LAK run on ZrVN2 (P3m1, trigonal) (remark: doubtful: it includes the strain energy of another functional's geometry) finished: ΔE_f = -1.4 eV/atom
PET-OMAD-S (machine-learned potential) run on Sr3Ag2Zn2Sb4 (P-3m1, trigonal) finished: volume per atom = 27 Å³/atom
rVV10 run on HfFeH (Pmma, orthorhombic) (remark: without LO-TO splitting) finished: highest Γ-point phonon frequency = 1415 1/cm
LAK run on TlGaAl3O8 (Cm) (remark: doubtful: it includes the strain energy of another functional's geometry) finished: ΔE_f = -2.3 eV/atom
PET-MAD-S 1.6 (machine-learned potential) run on monoclinic niobium ditelluride (C2/m, monoclinic) (remark: doubtful: it includes the strain energy of another functional's geometry) finished: ΔE_f = -0.5 eV/atom
optPBE-vdW run on Sn3Si2 (R-3m, rhombohedral), pressure: 0.5 GPa finished: density of states within about 0.2 eV of the Fermi energy = 0.057 states/eV per atom
MACE-MPA-0 (machine-learned potential) run on CoNi2Cu3Sn6 (P3m1, trigonal) finished: volume per atom = 18 Å³/atom
DFT-HSE06 run on UCo2Si2 (Fmmm, orthorhombic), (001) biaxial strain, ε = +3% finished: computed E_gap = 0.0 eV
DFT-r2SCAN run on Ni2AgSn (Ama2), at 8 GPa finished: longest Sn–X distance (X = first-shell neighbor) = 2.812 angstrom, ΔV/V = -4.785 %
WC run on perovskite KZnF3 (Pm-3m), -1.2% biaxial strain in the (110) plane finished: strain energy per atom = 1.965 meV/atom, average in-plane stress (σ_xx + σ_yy)/2 (tensile > 0) = -1.690 GPa
GFN1-xTB (tight binding) run on InAl3As2P2 (P3m1), -1.5% uniaxial strain along [11-20] finished: strain energy per atom = 1.193 meV/atom, uniaxial stress (+ tensile, − compressive) = -1.155 GPa
DFT (LDA) run on FeCo6Pt7 (C2/m), +3% biaxial strain in the (001) plane finished: density of states within about 0.4 eV of the Fermi energy = 1.233 states/eV per atom, DOS spin polarization near E_F = -49.17 %, largest single-site spin moment (m_max) = 2.877 μ_B
GFN1-xTB (tight binding) run on Zr2NbWS8 (Imm2, orthorhombic) finished: density of states within about 0.4 eV of the Fermi energy = 0.616 states/eV per atom
LDA (VWN) run on CrMn2Pd (Fm-3m, cubic) (remark: doubtful) finished: net magnetization = 1.2 μ_B/atom
DFT-r2SCAN run on YSc3Pd8Cu4 (Immm, orthorhombic), uniaxial strain ∥ [001]: +1.5% finished: unit cell dimension a = 5.805 angstrom, b-axis lattice constant = 7.354 angstrom, unit-cell edge length c = 11.79 angstrom, density ρ = 8.768 g/cc, average distance from each atom to its closest neighbor = 2.731 angstrom, min. Cu–1NN distance = 2.707 angstrom
PET-OMat-S+D3(BJ) (machine-learned potential) run on Pd3Ta2S8 (P-3m1, trigonal) finished: G_Hill = 7.63 GPa, isotropic Young's modulus in the Voigt–Reuss–Hill (VRH) scheme = 20.44 GPa, C11 = 32.21 GPa, C12 = 13.58 GPa, C13 = 17.92 GPa, C33 = 27.37 GPa